La2Co3IrAs4 [P-4m2, tetragonal] was studied in r2SCAN, where its average volume per atom equals 17 Å3/atom.
Within r2SCAN, VMn2Ru3 [P4/mmm, tetragonal] is found to have an average volume per atom of 14 Å3/atom.
Within r2SCAN, Ca3ScAg4 [P4/mmm, tetragonal] is found to have an average volume per atom of 24 Å3/atom.
CsRbMn2Br6 [C2/c] was studied in r2SCAN+U+rVV10, where its average volume per atom equals 38 Å3/atom.
LiBaInO3 [P2_1/m, monoclinic] was studied in r2SCAN, where its average volume per atom equals 14 Å3/atom.
Within r2SCAN, Cu2UO2(AsO4)2 [C2/m] is found to have an average volume per atom of 14 Å3/atom.
Within r2SCAN+rVV10, Y2Sc4Te9 [P-3c1, trigonal] is found to have an average volume per atom of 32 Å3/atom.
Within r2SCAN, Sr3Cu2In4 [C2/m, monoclinic] is found to have an average volume per atom of 27 Å3/atom.